Simulation summary

At the vdW-DF-C09 level, a neutral F interstitial in PbS (space group P63mc) (36-atom cell, Pb-rich) (remark: doubtful: this method may have relaxed the cell to another structure than the given one) shows a formation energy of -2.55 eV.